Computed values

Within r²SCAN, TiAuIn (P63/mmc, #194) is found to have a mean Bader charge (Ti) of 1.40 e, a mean Bader charge (Au) of -1.51 e and a mean Bader charge (In) of 0.11 e.

Within r²SCAN, Zr5Au3 (P63/mcm, #193) is found to have an electrons per atom (filled shells, Zr 4d) of 3.1, a band centre from the Fermi level (filled shells, Zr 4d) of -1.77 eV, an electrons per atom (filled shells, Au 5d) of 9.4 and a band centre from the Fermi level (filled shells, Au 5d) of -5.42 eV.

Within r2SCAN+U shifted to the HSE06 gap, CsFe(SeO3)(SeO4) (R32, #155) is found to have an onset of direct absorption at 1 per μm of 3.66 eV, a calculated onset above band gap of 0.02 eV, an onset of direct absorption at 10 per μm of 3.70 eV, a direct absorption at 589 nm of 0.00 per μm and an efficiency of an ideal solar cell 0.5 μm thick by direct absorption of 0.7 %.

Within r²SCAN, Ca5Rh2Au (I4/mcm, #140) is found to have a volume of 25.7 Å³ per atom.

EuIBr (Pnma, #62) was studied in r2SCAN+rVV10, where its gap slope with pressure equals -95.7 meV/GPa, its calculated gap slope with log volume equals 3.32 eV, its calculated least direct gap slope with log volume equals 3.27 eV, its log moment slope with log volume equals 0.00 and its hydrostatic bulk modulus equals 34.7 GPa.

Within r²SCAN, La4Ni3Ge8 (Pmm2, #25) is found to have a states at the Fermi level per eV per atom of its element (La 5d) of 0.45, a states at the Fermi level per eV per atom of its element (La 4f) of 0.077, a states at the Fermi level per eV per atom of its element (Ni 3d) of 0.51, a states at the Fermi level per eV per atom of its element (Ge 4s) of 0.033 and a states at the Fermi level per eV per atom of its element (Ge 4p) of 0.25.

Ni7GaAs2Te2 (I4/mmm, #139) was studied in r²SCAN, where its electrons per atom (filled shells, As 4s) equals 1.7, its band centre from the Fermi level (filled shells, As 4s) equals -11.54 eV, its electrons per atom (filled shells, As 4p) equals 3.7, its band centre from the Fermi level (filled shells, As 4p) equals -3.83 eV, its electrons per atom (filled shells, Te 5s) equals 1.9 and its band centre from the Fermi level (filled shells, Te 5s) equals -12.03 eV.

Within r2SCAN+U, LaVF5 (C2/c, #15) is found to have a hole mass (along c) of 2.5 m_e.